O interstitial near the Al$_2$O$_3$/Al$_{0.25}$Ga$_{0.75}$N(0001) interface, 4.8 Å into the Al0.25Ga0.75N from interface 1, the Ga face, (0001), of Al0.25Ga0.75N against Al2O3, bonded to 2 Al + 2 Ga at charge +2, bonded to 3 Al at charge -2
functional: HSE06
remark: one site in one model; includes a wider rearrangement of the stack; the defect moves or rebonds away from this site; this method missed its lab check
transition level above valence band of Al0.25Ga0.75N (+2/0): 1.20 eV
transition level below conduction band of Al0.25Ga0.75N (+2/0): 2.52 eV
transition level above valence band of amorphous Al2O3 (+2/0): 1.41 eV
transition level below conduction band of amorphous Al2O3 (+2/0): 4.03 eV
transition level above valence band of Al0.25Ga0.75N (0/-2): 3.12 eV
transition level below conduction band of Al0.25Ga0.75N (0/-2): 0.59 eV

rutile SnO2 (P42/mnm), Ga on Sn's site next to Zn on Sn's site, charge -2, spin 1/2, about Cs symmetry, nucleus: Sn with 6 O at 1.99 to 2.11 Å, 3.71 Å from the atom with the most spin
functional: PBEsol on HSE06 geometries
remark: the isotropic part lacks core polarization
isotropic ¹¹⁹Sn hyperfine coupling a: 25.3 MHz
axial ¹¹⁹Sn hyperfine coupling b (A∥ = a + 2b): -0.41 MHz

gaseous Fe(CO)3(PF3), name: tricarbonyl(trifluorophosphine)iron
functional: ωB97M-V without VV10//ωB97X-D3(BJ)
remark: not checked against measurements; a ground state's spin is unsure
mean static electronic polarizability: 15.4 Å³

chlorine-passivated Si$_{0.5}$Ge$_{0.5}$(100)-2×1 surface (one Cl on each dimer atom), surface Si atom (bonded to Cl, Si and Ge, and to 2 F of the adsorbate; 1.7 Å below the adsorbate-free surface's top heavy atom) beside reacted XeF2 (split into Xe (with no bond to the surface), F (on Ge and Si) and F (on Si)), areal coverage of 0.82 per square nanometer
functional: PBEsol ΔSCF on r²SCAN+rVV10 geometries
remark: its lab check passed, but had no case like this; one random arrangement of the alloy; other products may be lower
core-level Si 2p3/2 binding energy (from the vacuum level of the adsorbate-free surface, calibrated to one measured line): 107.47 eV
core-level Si 2p3/2 binding-energy shift (relative to the substrate's own line): 2.11 eV

tetragonal MoSi$_2$(110) ∥ Ru(0001) coincidence interface with Al on an Mo site, most stable site, 1 solute atom per 1.24 nm² of interface area, commensurate at 7:19 surface cells, rotation 4.2°, ε(Ru) = 1.6% and 1.3%
functional: r2SCAN
remark: an idealized interface, with no sites tried inside the Ru; a lower structure may exist; a lower, rearranged form isn't counted
shortest Al-Ru distance from the solute: 2.51 Å
shortest Al-Si distance from the solute: 2.60 Å
shortest Al-Mo distance from the solute: 3.08 Å
Bader charge of the Al solute: 1.96 e
Voronoi volume of the Al solute: 14.1 Å³

amorphous In-Ga mixed oxide with a molar In-to-Ga ratio of 1:2, O atom (neighbours Ga at 1.90 Å (which has 5 O), In at 2.12 Å (5 O), In at 2.14 Å (5 O); 2.47 Å from the defect) at interstitial H (charge -1; as H on metal; nearest metals Ga at 1.6 Å, In at 2.1 Å, Ga at 2.8 Å, Ga at 2.8 Å and Ga at 2.8 Å)
functional: LAK ΔSCF on r²SCAN geometries
remark: not checked against measurements; a learned potential made the glass; usually not the lowest form at this charge; without the cell's charged background, about 0.2 eV higher per unit of positive charge
core-level O 1s binding-energy shift (relative to its element's mean in the defect-free film): -0.75 eV

Sr+Sn co-substituted AlN in the zinc blende structure (cation site fractions: Sr 25%, Sn 25%), fully relaxed Al$_{24}$Sr$_{12}$Sn$_{12}$N$_{48}$ supercell, one special quasi-random structure
functional: LDA
remark: not checked against measurements
lattice constant a: 4.749 Å

amorphous InGaZnO4 with 6.9 OH per nm², N atom (bonded to 2 C and Ta; one of 2 alike) of intact adsorbed Ta(NMe2)5, coverage 0.86 per nm²
functional: HSE06 ΔSCF on r²SCAN+rVV10 geometries
remark: not checked against measurements; one small patch, and a learned potential made the glass; the surface is metastable, as it has a lower form; at best metastable, as a reacted form is lower
core-level N 1s binding-energy shift (relative to N bonded to 2 C and Ta in gaseous Ta(NMe2)5, a mean over 5 such atoms): -0.75 eV

amorphous SiO2 with 1.4 free OH per nm², ligand transfer O* + POCl3 → O-POCl2* + Cl*, which hands Cl to a top Si atom (originally bonded to 4 O), 1.45 nm² cell
functional: r²SCAN+rVV10
remark: one patch of a glass that a learned potential made; the site is in a strained three-membered ring; the surface is metastable, as it has a lower form
zero-point correction to the activation barrier (from the adsorbed state): -0.03 eV
zero-point correction to the transition-state energy (relative to the separated reactants): 0.02 eV
zero-point correction to the adsorption energy before reaction: 0.04 eV
zero-point correction to the reaction energy (from the separated reactants to the product): 0.07 eV

monoclinic zirconia, substitutional Si on the Zr site paired with substitutional Ta on the Zr site, lowest-energy configuration for each charge state
functional: DD-r²SCAN
remark: its two charges lie on unlike sites or axes; not checked against measurements
transition level above valence band (+1/-1): 5.28 eV
pressure coefficient of the transition level's height above the valence band (+1/-1): 37 meV/GPa
pressure coefficient of the transition level's depth below the conduction band (+1/-1): -35 meV/GPa

isolated slab with 3 metal-atom layers built from bulk antipolar Pbca Hf$_{0.5}$Zr$_{0.5}$O$_2$ in the (011) orientation, indexing cell: 10.0 × 5.2 × 5.1 Å, cation order: alternating Hf/Zr planes, adsorbates: none
functional: r²SCAN+rVV10
remark: this method missed its lab check; the film left that phase as it relaxed, and what it became depends on the search
change from the bulk in the spacing between cation layers 1 and 2 (counted from the surface, mean of both faces): -13.6 %

breaking of the Si-H bond of SiF$_3$-H by OH⁻ ions accompanied by N(CH$_3$)$_4$⁺ in aqueous solution, with 3 extra water molecules treated explicitly, 1 mol L⁻¹ preassembled etchant, via an associative pathway
functional: PBE0-D3(BJ)/SMD//B3LYP-D4
remark: this method missed its lab check; the change with temperature is unreliable; another path, with a much lower barrier, may be taken instead
log10 of the Eyring rate per bond in s⁻¹ (80 °C, 1 mol/L of preassociated etchant): -1.3

N$_2$H$_4$* dissociation to 2 NH$_2$* on the Mo(110) surface covered with 3.6 PF$_3$ per nm², in-plane cell area 1.12 nm²
functional: RPBE//rev-vdW-DF2
remark: any barrier to entering the layer is left out
energy of the transition state relative to the gas-phase reactant: -0.96 eV

SiH$_3$SiH$_2$ adsorbed on Ti$_5$Si$_3$(0001) exposing both Si and Ti atoms
functional: optB88-vdW//rev-vdW-DF2
remark: the same calculation in rev-vdW-DF2 missed its lab check; the program warned about an electronic state
formation energy (against SiH4(g) and H2(g)): -2.35 eV

reaction Mo((CH3)3CN)2(N(CH3)2)2* → Mo(CH3C(CH2)(CH3)N)((CH3)3CN)(N(CH3)2)2* + H* on Si-terminated Mo5Si3(110)
functional: r²SCAN+rVV10//rev-vdW-DF2
remark: this method puts whole depositions too far uphill
reaction energy (each species adsorbed separately): -0.46 eV

β-Si$_3$N$_4$(0001) terminated with 6.0 NH$_2$/nm² and 6.0 NH/nm², etch step (*N)2SiF2 + HCl(g) → (*N)SiClF2 + *NH (HCl breaking the Si-N back bond; once the site has reacted with 1 HF; the site also has a dative bond to *NH2), surface area of 1.50 nm² per cell
functional: r²SCAN+rVV10
remark: not checked against measurements
reaction energy (from the separated reactants to the product): 0.11 eV

the gas-phase protolysis SiH2I2 + CH3C(O)OH → SiHI2OC(CH3)(O) + H2
functional: transition-state theory with Eckart tunneling on PBE0-D3(BJ)//ωB97X-D3(BJ)
remark: the same calculation in ωB97M-V missed its lab check on rates
log10 of the rate constant in cm³ molecule⁻¹ s⁻¹ (100 °C, high-pressure limit): -23.7
log10 of the rate constant in cm³ molecule⁻¹ s⁻¹ (200 °C, high-pressure limit): -22.0
log10 of the rate constant in cm³ molecule⁻¹ s⁻¹ (300 °C, high-pressure limit): -20.8
log10 of the rate constant in cm³ molecule⁻¹ s⁻¹ (400 °C, high-pressure limit): -20.0

α-alumina, substitutional Ni on the Al site, overall spin moment 1 μB when the defect charge is 0, 2 μB when it is -1
functional: DD-r²SCAN
transition level above valence band (0/-1): 2.58 eV
transition level below conduction band (0/-1): 7.57 eV

diffusion of the pair of substitutional Mg and a vacancy on Al sites along the Σ5 (310)[001] symmetric tilt grain boundary in θ-CuAl2
functional: PBEsol
remark: not checked against measurements
segregation energy from the same defect in bulk CuAl2 (negative if bound): -0.76 eV

amorphous Ga-Zn mixed oxide with a molar Ga-to-Zn ratio of 1:1, Ga atom (bonded to 4 O; 3.91 Å from the defect) at an O vacancy holding one H (charge +1; as H on metal; the missing O was bonded to 2 Ga and 1 Zn; nearest metals Ga at 1.8 Å, Zn at 2.0 Å, Ga at 3.1 Å, Ga at 3.5 Å and Zn at 3.6 Å)
functional: r2SCAN
remark: not checked against measurements; a learned potential made the glass; without the cell's charged background, about 0.2 eV higher per unit of positive charge; with the core hole its sign may differ
initial-state Ga 1s binding-energy shift (relative to its element's mean in the defect-free film): 0.13 eV
initial-state Ga 1s binding-energy shift (relative to the same atom without the defect): 0.09 eV

F at the Σ17(410)[001] STGB in fcc Cu, ground-state solute position, one solute per 0.79 nm² of boundary
functional: r2SCAN
shortest F-Cu distance from the solute: 2.06 Å
Bader charge of the F solute: -0.77 e
Voronoi volume of the F solute: 12.7 Å³

hexagonal tantalum diboride (TaB$_2$) (P6/mmm), vacancy-assisted Mo migration, substitutional on the Ta site, paired with V_Ta
functional: r2SCAN
Bader charge of Mo (in the lowest state): 0.95 e
magnetic moment of Mo (in the lowest state): 0 μB
relaxation volume (in the lowest state): -5.5 Å³
shortest Mo-B distance (in the lowest state): 2.40 Å
shortest Mo-Ta distance (in the lowest state): 3.08 Å

wurtzite gallium nitride (P6$_3$mc), substitutional Al on the Ga site paired with a native N interstitial, charge +3, atom: Al with 5 N at 1.86 to 2.19 Å and 3 Ga at 2.68 Å, part of the defect
functional: PBEsol ΔSCF on r²SCAN geometries
remark: such values missed their lab check, which had only other elements
core-level Al 2p binding-energy shift (relative to Al on Ga's site at charge 0): 1.58 eV

MgZnO$_2$ (Pmc21) with W replacing 12.5% of the Zn atoms, i.e. 2.6×10²¹ W atoms per cm³, ordered alloy, periodic neutral dopants, undoped r2SCAN lattice, site symmetry m, no SOC
functional: TASK on r²SCAN geometries
remark: not checked against measurements; the host is distorted throughout the cell; another form is close in energy, and other methods may prefer it; the conduction band edge is ill-defined
shift on doping of the lowest level into which the conduction band edge splits (minority spin): -2.396 eV
spectral weight of the lowest level into which the conduction band edge splits (minority spin): 24 %
shift on doping of the second-lowest level into which the conduction band edge splits (minority spin): 1.130 eV
spectral weight of the second-lowest level into which the conduction band edge splits (minority spin): 48 %